DFT results

formula	space group	case	functional	remark	calculated energy band gap [eV]
(1 0 0) VCoS$_3$ surface	P2$_1$/m, #11	5.8 Å thick layer	GAM	-	0.00
(0 1 0) Sn$_2$CaRb$_2$Se$_4$ surface	C2/m, #12	6.2 Å thick layer	HSE12	doubtful: the cell's symmetry or starting geometry may have kept it from a lower structure	2.56
(0 1 0) AlGa$_3$Sc$_2$N$_6$ surface	Cmmm, #65	12.8 Å thick layer	HSE06	-	1.55
(1 0 1) Zn$_4$Cu$_4$Ca surface	I4/m, #87	11.4 Å thick layer	LDA	-	0.00
In2GaB7N10	P1	-	HSE06	-	3.70
Fr2HgF2Cl2	I4/mmm	(100) surface, 9.9 Å film	optPBE-vdW	-	2.46
(1 1 1) Ga$_2$Mg$_6$N surface	Fm$\bar{3}$m, #225	19.8 Å thick layer	PBEsol	-	0.00
CaLaZnIn	F-43m	(110) surface, 5.3 Å film	HSE06	-	0.00